Calculated properties

According to HISS, a (110) film of WIr3Co2 (about 8 Å thick (on the ordered crystal's own axes), with Ru for the outermost Co) has a magnetic moment of 0.58 μB/atom. According to GGA-PBEsol, the YAsS(010) surface in Pnma, #62 (t_film = 7.5 Å) has an ionization potential of 4.83 eV. According to HSE06+D3, InSbSe in Pm, #6 has a theoretical energy band gap of 1.41 eV. At the GGA-PBEsol level, the Ni2ZrGe2(100) surface in I4/mmm, #139 (t_film = 3.8 Å) shows a surface energy per unit area of 1.86 J/m^2. At the LDA level, the LaAg3Al(100) surface in I4mm, #107 (t_film = 8.6 Å) (remark: doubtful: it includes the strain energy of another functional's geometry) shows a surface energy per unit area of 1.07 J/m^2. According to HSE, indium incorporated on the mercury sublattice in ordered Hg0.25Zn0.75S in P-43m, #215 (sublattice concentration 1/4) (remark: doubtful: it includes the strain energy of another functional's geometry) has an energy of substitution of 0.51 eV. According to r²SCAN, copper incorporated on the platinum sublattice (10-fold site) in ZrPt7Ge2 in Fmmm, #69 (sublattice concentration 1/21) has a lattice parameter a of 5.669 Å, a cell length b of 5.675 Å, a cell length c of 20.39 Å, a ⟨d⟩ from the doped site to its 10 NNs of 2.749 Å and a relative variation of the volume per atom of -0.331 %. At the r2SCAN+rVV10+SOC level, Se substituting for P in Sc2PAs in R-3m (1 in 13) shows a DOS near EF (about ±0.4 eV) of 0.124 states/eV per atom.